A two-dimensional crystal of orthorhombic YSI [Pmmn] (1L) was studied in HSE06+D3, where its calculated energy band gap equals 3.82 eV.
Within r²SCAN, tetragonal Ga₄RhLaSi₂ [P4/mmm] is found to have a mean density of states in a window of roughly ±0.4 eV centred on E_F of 0.343 states/eV per atom, a Voigt–Reuss–Hill shear modulus of 37.25 GPa, a Hill-averaged Young's modulus of 99.43 GPa, a C11 of 142.8 GPa, a C12 of 77.58 GPa and a C13 of 78.02 GPa.